First-principles data

The band of the N-C stretch of CH2 bonded to C and N (mixed with the N-C stretch of CH3 bonded to N; skeletal bend at Hf bonded to five N; 2 modes per cell) at the reacting site after the step N-H* + Hf(NEtMe)4 → N-Hf(NEtMe)3* + HNEtMe on α-cristobalite SiO2(101) with 4.9 NH2 per nm² (1.6 nm² cell) was studied in GGA-PBEsol (remark: not checked against measurements; one of several forms of this termination; the product may have lower forms; rough, from few k-points), where its IIR per cell (in-plane, x + y) equals 51 km/mol. The band of the antisymmetric C-H stretch of CH3 bonded to O (the higher in wavenumber of 2 such; 2 modes per cell) at the reacting site after the step Si-H* + Si(nPr)(OMe)3 → Si-Si(nPr)(OMe)2* + MeOH on hydrogen-terminated silicon (100)-(2×1) with one hydrogen atom at each end of every dimer (1.2 nm² supercell) was studied in r2SCAN+rVV10 (remark: not checked against measurements; this method's intensities are noisy on Si and Ge, and weak ones by twofold or more; the product may have lower forms), where its surface-normal component of the infrared intensity per cell equals 2.5 km/mol.